Simulation summary

Crystal & Case & Theory & Remark & Em of the substitutional Ti–Cu vacancy pair along [-101] [eV] & Em of the substitutional Ti–Cu vacancy pair along [1-21] [eV] \\
\hline
Ti interface diffusion at the Cu(111) ∥ Ru(0001) CSL interface & 13:12 coincidence cell, rotation angle 16.1°, Ru strained by -2.7% and -2.7% & DFT (PBEsol) & the same calculation in r2SCAN missed its lab check; an idealized interface & 0.79 & 0.79 \\